Computed values

| formula | symmetry | case | method | remark | net magnetic moment [μB/atom] |
|---|---|---|---|---|---|
| hexagonal Mn6Ge2P | P-62m, hexagonal | (10-10) face, thickness t = 10.9 Å | DFT-r2SCAN | - | 2.14 |
| monoclinic BaMnAs2O8 | C2/m, monoclinic | (110) face, thickness t = 8.9 Å | DFT-r2SCAN | not the ground state | 0.25 |
| Fe3CoNi6 | P21/m | (010) surface, 4.0 Å film | WC | - | 1.46 |
| tetragonal Cu2MnSiS4 | I-42m, tetragonal | (100) face, thickness t = 5.3 Å | WC | - | 0.62 |
| monoclinic Ti2Fe3Pt4 | C2/m, monoclinic | (001) face, thickness t = 15.3 Å | DFT-r2SCAN | doubtful | 0.98 |
| orthorhombic Fe4Ni5 | Immm, orthorhombic | - | DFT-PBEsol | - | 1.51 |
| Mn3Ni | I4/mmm | - | DFT-PBEsol | doubtful | 0.31 |
| monoclinic TaVCdBr6 | Cm, monoclinic | - | HSE06+D3(BJ) | - | 0.09 |
| Mn2IrN | P-6m2 | (11-20) surface, 6.6 Å film | DFT-HSE06 | - | 2.20 |
| tetragonal Sr2Ag2NiO2Se2 | I4/mmm, tetragonal | (100) face, thickness t = 7.9 Å | DFT-r2SCAN | - | 0.13 |
| orthorhombic Co5Ag3 | Cmmm, orthorhombic | - | HISS | - | 1.22 |
| monoclinic KMnF4 | P2_1/c, monoclinic | (010) face, thickness t = 3.8 Å | BEEF-vdW | - | 0.67 |